{"compound": "3C-SiC", "space_group": "F-43m", "system": "Be on Si's site, net spin 1 μB at charge -1 and 0 μB at charge -2", "method": "HSE", "remark": "from an extrapolated curve; such barriers missed their lab check, and real ones can be far lower", "classical hole trapping barrier from configuration-coordinate potential energy curves, defect charge -2 before capture [eV]": 0.44}
{"compound": "beta-gallium(III) oxide", "space_group": "C2/m", "system": "Na_Ga defect, on the Ga site with 6 O neighbours at a mean 2.00 Å, net spin 2 μB at charge +2 and 1 μB at charge +1", "method": "HISS", "remark": "from an extrapolated curve; such barriers missed their lab check, and real ones can be far lower", "classical electron trapping barrier from configuration-coordinate potential energy curves, defect charge +2 before capture [eV]": 1.43}
{"compound": "alpha-aluminum oxide", "space_group": "R3̄c", "system": "Li_Al defect, net spin 1 μB at charge +1 and 0 μB at charge 0", "method": "DD-r²SCAN", "remark": "from an extrapolated curve; such barriers missed their lab check, and real ones can be far lower", "classical hole trapping barrier from configuration-coordinate potential energy curves, defect charge 0 before capture [eV]": 0.02}
{"compound": "HfO₂ (hafnia)", "space_group": "Pca2₁", "system": "Al_Hf defect, net spin 1 μB at charge 0 and 0 μB at charge -1", "method": "r²SCAN", "remark": "the same atoms are lower as another defect; from an extrapolated curve; such barriers missed their lab check, and real ones can be far lower", "classical hole trapping barrier from configuration-coordinate potential energy curves, defect charge -1 before capture [eV]": 0.10, "hole capture barrier from Marcus theory (initial charge state -1) [eV]": 0.13}